Computed values

- LuOF [P21/c]: r²SCAN static dielectric constant 9.8
- scheelite-type BaO4W [#88], at 3 GPa: r²SCAN static dielectric constant 8.5; vs expt.: BaO4W (scheelite, I41/a) at ambient pressure: static permittivity = 8.1 (ceramic, at microwave frequency)
- AlCu2GaS4 [#82]: r²SCAN static dielectric constant 8.8
- Li2Ca2BrCl5 [P1]: GGA-PBEsol static dielectric constant 8.7